First-principles data

Compound & Symmetry & System & Theory & Calculated band gap [eV] \\
\hline
CoCuAl2 & Cmme & - & HSEsol & 0.00 \\
CsCl-type LuCd & Pm-3m & (110) surface plane, d_slab = 10.2 Å & PBEsol & 0.00 \\
Pt2Cu & - & (0001)-oriented film, roughly 13 Å in thickness, outermost Pt sites occupied by Au & HSE12 & 0.00 \\
OsAl2 & I4/mmm & (001) surface, 16.6 Å film & LDA & 0.00 \\
Zr8Sn & - & (110)-oriented film, t_film ≈ 14 Å, surface ∥ parent {100}_cubic, outermost Zr → Hf & r2SCAN & 0.00 \\
Zr4CN3 & P4/mmm & (110) surface plane, d_slab = 4.6 Å & r2SCAN+D3(BJ) & 0.00 \\
Y2Au2Sn & P4_2/mnm & (101) surface plane, d_slab = 10.7 Å & HSE06 & 0.00 \\
BaMo3Te3 & P6_3/m & (0001) surface plane, d_slab = 11.4 Å & r2SCAN & 0.00 \\
Ag5Al4 & I4/mmm & (110) surface plane, d_slab = 12.3 Å & vdW-DF3-opt1 & 0.00 \\
Ti2Ge & I4/mmm & (001) surface, 21.4 Å film & HSE06 & 0.00 \\
Ti2O3 (titanium(III) oxide) & - & (11-20)-oriented film, roughly 8 Å in thickness, outermost O sites occupied by Se & PBEsol & 0.00 \\
CdN6 & C2 & - & SOGGA & 2.29 \\
HfZrSn2S8 & - & (100)-oriented film, roughly 12 Å in thickness, outermost S sites occupied by Te & HISS & 0.89 \\
Hf6NO & R-3 & - & r2SCAN+D3(BJ) & 0.00 \\
WRhPt & Imm2 & (110) surface, 8.9 Å film & HSE12s & 0.00 \\
AgGaP2S6 & C2 & sheet, 2 layers & rVV10 & 0.92 \\